Computed values

calcium indate (Fd-3m) by DFT-HSE06 -> volume per atom 14.2 Å³/atom
Fe2TiAl (Fm-3m), (100) facet by DFT-r2SCAN -> r2SCAN-calculated fluorine adsorption energy ΔE_F -2.181 eV
Ba2PbUO6 (Fm-3m) by r²SCAN+rVV10 -> net magnetic moment μ 0.00 μB/atom
manganese distannide (I4/mcm) by DFT-r2SCAN -> ρ 7.68 g/cm³, decomposition energy (negative if stable) 49 meV atom⁻¹, cohesive energy E_c 3.23 eV/atom, D(E_F) 0.36 per eV per atom
lithium metasilicate (Cmc2_1) by a fit to the RPA's screening (on r²SCAN's bands) -> inverse screening length 1.41 Å⁻¹
Fe3Ge (Pm-3m), (111) surface by DFT-r2SCAN -> r2SCAN-calculated oxygen adsorption energy ΔE_O -0.822 eV
ScMg2 (Cmcm) by DFT-r2SCAN -> ρ 2.23 g/cm³, decomposition energy (negative if stable) 15 meV atom⁻¹, cohesive energy E_c 2.50 eV/atom, D(E_F) 0.82 per eV per atom
BiGeTe3 (R-3) by DFT-r2SCAN -> bulk elastic modulus 16 GPa